{"formula": "Ni2AgCu5", "sg": "C2/m", "case": "+2% biaxial strain in the (010) plane", "xc": "r2SCAN", "net magnetic moment μ [Bohr magnetons per atom]": 0.10}
{"formula": "YMn2Co2", "sg": "I4/mmm", "xc": "r2SCAN", "remark": "not the ground state", "net magnetic moment μ [Bohr magnetons per atom]": 1.23}
{"formula": "Rh7Co", "sg": "Fm-3m", "xc": "WC", "remark": "not the ground state", "net magnetic moment μ [Bohr magnetons per atom]": 0.37}
{"formula": "WIr2Co", "sg": "I4/mmm", "case": "spins parallel", "xc": "LDA", "net magnetic moment μ [Bohr magnetons per atom]": 0.32}
{"formula": "Fe4Pt3Mn", "sg": "Pmmm", "xc": "r2SCAN", "net magnetic moment μ [Bohr magnetons per atom]": 2.18}
{"formula": "Pt4NiCu5", "sg": "P4/mmm", "case": "on the lattice of Pt4AuCu5", "xc": "r2SCAN", "net magnetic moment μ [Bohr magnetons per atom]": 0.08}
{"formula": "Ni5In", "sg": "Cmmm", "case": "spins alternating (100) planes", "xc": "r2SCAN", "net magnetic moment μ [Bohr magnetons per atom]": 0.00}
{"formula": "FeS", "sg": "P-6m2", "xc": "r2SCAN", "remark": "not the ground state", "net magnetic moment μ [Bohr magnetons per atom]": 1.93}
{"formula": "CoSeS", "sg": "Pmn21", "case": "spins alternating (110) planes", "xc": "optPBE-vdW", "net magnetic moment μ [Bohr magnetons per atom]": 0.00}
{"formula": "Mn2NiMg3", "sg": "P4/mmm", "xc": "LAK", "net magnetic moment μ [Bohr magnetons per atom]": 1.34}
{"formula": "MnNi6Zn", "sg": "P-6m2", "xc": "OFR2", "net magnetic moment μ [Bohr magnetons per atom]": 0.78}
{"formula": "U2NiZnSn2", "sg": "P-6m2", "case": "+3% biaxial strain in the (0001) plane, other dimensions held", "xc": "r2SCAN", "net magnetic moment μ [Bohr magnetons per atom]": 1.07}